First-principles data

## LuOs2Al2B in P4/mmm
DFT (PBEsol) results
remark: without LO-TO splitting
maximum zone-center phonon frequency (no LO-TO splitting): 672 1/cm

## TiAl3-type Pd3In in I4/mmm, +1.5% uniaxial strain along [110]
DFT (PBEsol) results
remark: without LO-TO splitting
maximum zone-center phonon frequency (no LO-TO splitting): 206 1/cm

## BaAl4 in I4/mmm
PET-OMAD-S (machine-learned potential) results
remark: without LO-TO splitting
maximum zone-center phonon frequency (no LO-TO splitting): 324 1/cm

## ordered Cd0.75Hg0.25Se in R3m
DFT (PBEsol) results
remark: without LO-TO splitting
maximum zone-center phonon frequency (no LO-TO splitting): 191 1/cm